[DFT-HSE06] ZnGa₂O₄ spinel: birefringence at 193 nm on HSE06's bands = 0.000, refractive index at 193 nm on HSE06's bands = 2.07